Computed values

With r²SCAN with half a core hole, we obtain for an O atom (neighbours Ga at 1.79 Å (which has 4 O), Zn at 2.05 Å (4 O), In at 2.15 Å (5 O), Zn at 2.39 Å (4 O)) in a-In–Ga–Zn–O with cation ratio In:Ga:Zn = 1:1:2 (pristine, quenched model 7, 1 eV broadening, energies calibrated against the measured ZnO peak) (remark: not checked against measurements; a learned potential made the glass) a σ_peak (O K-edge absorption, 1st of 3 peaks) of 0.64 Mb, an O K-edge XANES peak height (absolute cross section, 2nd of 3 peaks) of 0.83 Mb and an O K-edge XANES intensity at the top of peak 3 of 3 (as a cross section) of 1.03 Mb.
With LAK, we obtain for interstitial C in a stack of amorphous Al2O3 between TiN(001) electrodes with 5.2 more O per nm² (1.9 Å from the electrode's outer plane at interface 1, 8.6×10¹³ per cm²) (remark: one site in one model) a Bader electrons gained by the electrode from the defect of 0.68 and a net Bader charge of the C atom of 1.03 e.